Simulation summary

crystal  case  functional  remark  quadrupole coupling C_Q of ¹⁷O [MHz]
a-In–Ga–Zn–O with cation ratio In:Ga:Zn = 1:4:1  O atom (bonded to 3 Ga; 2.95 Å from the defect) at interstitial H (charge +1; as a hydroxyl; nearest metals Ga at 2.4 Å, Ga at 2.4 Å, Ga at 2.8 Å, Zn at 2.9 Å and Ga at 3.0 Å)  LAK on r2SCAN geometries  such values missed their lab check; a learned potential made the glass  6.33